DFT results

BaFCl (P4/nmm) by optB88-vdW (remark: without LO-TO splitting) => maximum zone-center phonon frequency (no LO-TO splitting) 287 cm-1
NaZnAs (P4/nmm), +0.75% biaxial strain in the (001) plane by HSE06@PBE => computed lowest direct bandgap 1.261 eV
ordered Sn0.25Si0.25Ge0.5 (R3m), biaxially strained by +2% in the (10-10) plane by PET-OMAD-S (machine-learned potential) => mean atomic volume 25 Å³/atom
ordered Si0.625Ge0.375 (P-43m), at a pressure of 2 GPa by LAK => mean atomic volume 21 Å³/atom